compound  symmetry  system  theory  remark  result
monoclinic CBi<sub>2</sub>  P2, monoclinic  -  r2SCAN+rVV10  -  magnetic moment 0.00 μ_B/atom
rhombohedral Mn<sub>6</sub>Co<sub>3</sub>Sn<sub>7</sub>  R-3m, rhombohedral  -  DFT-r2SCAN  -  magnetic moment 0.01 μ_B/atom
monoclinic ZnZrTe<sub>3</sub>  C2/m, monoclinic  -  r2SCAN+rVV10  -  magnetic moment 0.00 μ_B/atom
orthorhombic ZrNiAg<sub>2</sub>  Pmma, orthorhombic  -  DFT-r2SCAN  -  D<sub>calc</sub> 9.01 g/cm^3; energy above the convex hull of competing phases 49 meV per atom; cohesive energy of the solid 4.20 eV per atom; N(E<sub>F</sub>) 0.33 per eV per atom
orthorhombic Pt<sub>3</sub>HgCd<sub>2</sub>  Cmmm, orthorhombic  -  DFT-r2SCAN  -  D<sub>calc</sub> 16.26 g/cm^3; energy above the convex hull of competing phases 28 meV per atom; cohesive energy of the solid 3.56 eV per atom; N(E<sub>F</sub>) 0.26 per eV per atom
orthorhombic Lu<sub>2</sub>NiO<sub>4</sub>  Cmc2<sub>1</sub>, orthorhombic  -  r2SCAN+U  -  D<sub>calc</sub> 9.61 g/cm^3; energy above the convex hull of competing phases 112 meV per atom
rhombohedral Sb<sub>2</sub>Te<sub>2</sub>S  R-3m, rhombohedral  -  r2SCAN+rVV10  -  B<sub>0</sub> 32 GPa
tetragonal MgOs<sub>2</sub>O<sub>6</sub>  P4<sub>2</sub>/mnm, tetragonal  -  DFT-HSE06  -  calculated bandgap 1.51 eV
trigonal Ti<sub>9</sub>C<sub>2</sub>O<sub>4</sub>  P-3c1, trigonal  -  DFT-r2SCAN  -  calculated bandgap 0.00 eV
tetragonal YCoC  P4<sub>2</sub>/mmc, tetragonal  element: C, hole: whole  r2SCAN, with a whole hole  -  absorption cross-section at the first C K-edge peak with a full core hole 1.534 Mb
trigonal AgTaSb<sub>2</sub>Te<sub>6</sub>  P3, trigonal  -  r2SCAN+rVV10  the magnetic order is undecided  maximum local magnetic moment 0.35 μ_B; μ_0M_s 0.00 T; absolute DOS spin polarization at E<sub>F</sub> 33 %; FM stabilisation energy against the most favourable competing order -1 meV per magnetic atom
trigonal BiI<sub>2</sub>F  P-3m1, trigonal  -  DFT-HSE06  -  calculated minimum direct band gap 2.34 eV; calculated band gap with SOC 0.76 eV
monoclinic FeTaO<sub>4</sub>  C2/m, monoclinic  -  r2SCAN+U+rVV10  -  D<sub>calc</sub> 6.55 g/cm^3; energy above the convex hull of competing phases 30 meV per atom
jarandolite CaB<sub>3</sub>O<sub>4</sub>(OH)<sub>3</sub>(100) surface  -  -  DFT-r2SCAN  -  E<sub>surf</sub> 0.71 J m⁻²
cubic NaNbF<sub>6</sub>  Fm-3m, cubic  -  DFT-HSE06  -  calculated minimum direct band gap 7.64 eV
rhombohedral Ag<sub>2</sub>GaBO<sub>4</sub>  R-3m, rhombohedral  -  DFT-r2SCAN  -  magnetic moment 0.00 μ_B/atom